GGA-PBEsol gives hexagonal Ru3 Si2 Th1 [#191] a compression modulus of 211 GPa.

GFN1-xTB (tight binding) predicts that rhombohedral As3 In4 P1 [#160] has a compression modulus of 56 GPa.

SevenNet-l3i5+D3(BJ) (machine-learned potential) predicts that monoclinic Ag1 K1 N2 O4 [#8] has a compression modulus of 17 GPa.

PET-OMat-S (machine-learned potential) gives orthorhombic Ba1 H2 Se2 Ti1 [#25] a compression modulus of 65 GPa.

GGA-PBE predicts that orthorhombic As1 In5 Sb4 [#44] has a compression modulus of 38 GPa.

GGA-PBEsol gives tetragonal Mo1 N2 Zr1 [#123] a compression modulus of 306 GPa.

PET-OMat-S (machine-learned potential) predicts that orthorhombic Ge3 Mg4 Si1 [#38] has a compression modulus of 48 GPa.

PET-MAD-S 1.6 (machine-learned potential) gives orthorhombic Bi1 Cu3 P1 [#25] (remark: doubtful: it relaxed to a cell whose proportions differ from the given one's by over 8%) a compression modulus of 73 GPa.